crystal & space group & case & functional & remark & result \\
\hline
ordered NaMg0.5Hg0.5F3 & R3, rhombohedral & -0.5% uniaxial strain along [1-100] & DFT-r2SCAN & - & mean transverse normal strain 0.199 % \\
AgKH2 & R3m & - & r²SCAN+D4 & - & formation energy per atom 0.23 eV atom⁻¹ \\
Ag2CdPbS2Se2 & Fmm2 & - & vdW-DF3-opt1 & doubtful: it includes the strain energy of another functional's geometry & formation energy per atom -0.24 eV atom⁻¹ \\
TiPtIn & P63/mmc, hexagonal & - & PET-OMat-S (machine-learned potential) & - & G_VRH 36.86 GPa; isotropic Young's modulus in the Voigt–Reuss–Hill (VRH) scheme 101.3 GPa; elastic stiffness c11 220.4 GPa; elastic stiffness c12 148.0 GPa; elastic stiffness c13 68.04 GPa; elastic stiffness c33 208.9 GPa \\
MgZn5Se2Te4 & P3m1, trigonal & - & DFT-PBEsol & - & Debye temperature Θ_D from the average sound velocity 225.4 K \\
Ag2ZnBr4 & I-4 & - & DFT-PBEsol & - & K_0 16 GPa \\
Mg2AuIn & Cmmm, orthorhombic & - & DFT-r2SCAN & - & formation energy per atom -0.32 eV atom⁻¹ \\
Ga2TeSSe & Cc, monoclinic & - & DFT-HSE06 & - & computed smallest valence-to-conduction band gap at the same k-point 2.671 eV \\
Cs2FCl & R-3m, rhombohedral & - & DFT-r2SCAN & - & formation energy per atom -2.53 eV atom⁻¹ \\
orthorhombic LaTaO4 & - & -3.6% biaxial strain in the (010) plane & DFT-r2SCAN & - & strain energy 46.71 meV atom⁻¹; mean in-plane stress (negative in compression) -15.58 GPa \\
Sr2NiZnN & P4/mmm, tetragonal & - & DFT-HSE06 & without LO-TO splitting & highest Γ-point phonon frequency 635 cm-1 \\
La2YF3Br6 & C2/m, monoclinic & - & rev-vdW-DF2 & - & V/N 30.3 A^3/atom \\
Cs2Ca2AsBi & P4mm, tetragonal & - & vdW-DF & doubtful & m_h* (harmonic average over directions) 1.325 m0 \\
Zr3N & P6322, hexagonal & - & HSE12s & - & V/N 18.1 A^3/atom \\
K2CN2 & C2/m, monoclinic & - & r²SCAN+D4 & - & average electronic part of the relative permittivity 2.621; directionally averaged long-wavelength refractive index 1.619 \\
Ti6AuAs2 & P-62m, hexagonal & - & DFT-r2SCAN & - & V/N 16.6 A^3/atom \\